DFT results

With r2SCAN+rVV10, we obtain for the reaction O-Zr(NEtMe)2(OH)* + H2O → O-Zr(NEtMe)(OH)2* + HNEtMe (co-reactant's ligand exchange; following O-H* + Zr(NEtMe)4 → O-Zr(NEtMe)3* + HNEtMe and then O-Zr(NEtMe)3* + H2O → O-Zr(NEtMe)2(OH)* + HNEtMe; the grafted Zr is bonded to one O and one OH of the surface) on α-cristobalite SiO2(101) with 4.9 single silanols per nm² (1.63 nm² cell) a final length of the Zr-O bond formed in the reaction of 1.99 Å and a final length of the H-O bond formed in the reaction of 0.98 Å.